Formula, Space group, Case, Theory, Calculated band gap [eV]
HfNiS4Zr, Cm, +2% biaxial strain parallel to (001), HISS, 1.3
InRu2Ti, Fm-3m, -, HSE06 hybrid DFT, 0.0